Computed values

Within r2SCAN meta-GGA, IrNiY6 [Pmc21, #26] is found to have a μ0M of 0.043 T and a spin polarisation at the Fermi level of 15 %.
Within r2SCAN meta-GGA, NiCo2 [I4/mmm, #139] is found to have a μ0M of 1.61 T and a spin polarisation at the Fermi level of -64 %.
Within r2SCAN+rVV10, PaK3Cl7 [Cm, #8] is found to have a μ0M of 0.034 T.
Within r2SCAN meta-GGA, Zn2Zr3O [P4132, #213] is found to have a μ0M of 0.076 T and a spin polarisation at the Fermi level of 7 %.
Pd4Pu3 [R-3, #148] was studied in r2SCAN meta-GGA, where its μ0M equals 1.24 T and its spin polarisation at the Fermi level equals 63 %.
RhCoFe [I4mm, #107] was studied in r2SCAN meta-GGA, where its μ0M equals 1.85 T and its spin polarisation at the Fermi level equals -56 %.
Within r2SCAN meta-GGA, K2Na2AcO4 [C2/m] is found to have a μ0M of 0.066 T and a spin polarisation at the Fermi level of -99 %.
NiAg6Cl12 [R-3, #148] was studied in r2SCAN+U+rVV10, where its μ0M equals 0.047 T and its spin polarisation at the Fermi level equals 34 %.
Within r2SCAN meta-GGA, AlGaIr4Fe2 [P4/mmm, #123] is found to have a μ0M of 0.98 T and a spin polarisation at the Fermi level of -72 %.
WLiKF6 [C2/c, #15] was studied in r2SCAN+U, where its μ0M equals 0.17 T.
Within r2SCAN meta-GGA, double perovskite RhMgLa2O6 is found to have a μ0M of 0.095 T.
Within r2SCAN meta-GGA, CoTl3K3O8 [R-3m, #166] is found to have a μ0M of 0.050 T.